Calculated properties

Within ωB97M-V/SMD//B3LYP-D4 with no outer waters, [MnCl$_{4}$(H$_{2}$O)$_{2}$]⁻(aq) (octahedral, quintet) is found to have a minimum Mn–Cl Wiberg bond order of 0.46, a largest Mn–Cl Wiberg bond order of 0.47 and a WBI for the Mn–O$_{water}$ bond of 0.12.